We ran DFT (r2SCAN) on a Mn$_{Cu}$ center in černýite (Cu$_{2}$CdSnS$_{4}$) (on 1 of 8 sublattice sites) (remark: doubtful: the moment doesn't fit the electron count, so bands are partly filled on this k-mesh) and found that its cell spin magnetic moment is 4.53 μ_B and its maximum spin magnetic moment on a single atom is 4.271 μ_B.
When the (10-10) surface of Ca2Pd4InSn (P-3m1) (11.8 Å film) is calculated with SevenNet-l3i5 (machine-learned potential), the γ$_{surf}$ is 0.94 J/m^2.
We ran DFT (r2SCAN) on a neutral Si$_{Ta}$ center in HfTa$_{2}$WSi$_{2}$ (Fmm2, orthorhombic) (36-atom supercell, elemental reference states) and found that its E$_{form}$ is 2.18 eV.
When a Nb$_{Sb}$ center in Pd$_{2}$SbTe$_{3}$ (P$\bar{3}$, trigonal) (on 1 of 6 sublattice sites) is calculated with DFT (PBEsol), the mean density of states in a window of roughly ±0.4 eV centred on E$_{F}$ is 0.527 states/eV per atom.
When a Lu$_{Sc}$ center (4-fold site) in Sc$_{5}$AgSe$_{8}$ (I$\bar{4}$m2, tetragonal) (on 1 of 10 sublattice sites) is calculated with DFT (PBEsol), the unit-cell parameter a is 7.898 angstrom, the lattice parameter c is 11.15 angstrom, the ⟨d⟩ from the doped site to its 4 NNs is 2.645 angstrom and the lattice volume change on a per-atom basis is 1.005 %.
We ran mBEEF on a sheet of CoO$_{8}$Cl$_{2}$ (R$\bar{3}$, rhombohedral) (1 monolayer) and found that its EA is 6.36 eV.
We ran DFT (r2SCAN) on PbGeSi$_{3}$ (Imm2, orthorhombic) and found that its density ρ is 5.048 g/cc, its average nearest-neighbor distance ⟨d$_{NN}$⟩ is 2.437 angstrom, its unit-cell parameter a is 4.062 angstrom, its b-axis lattice constant is 20.32 angstrom, its lattice parameter c is 5.804 angstrom and its Pb–neighbour distance averaged over the 4 closest atoms is 2.634 angstrom.
We ran MS2 on a neutral V$_{Si}$ center in YSiO (R$\bar{3}$m, rhombohedral) (supercell size: 24 atoms) and found that its calculated ε(lowest unoccupied) − ε(highest occupied) is 0.000 eV.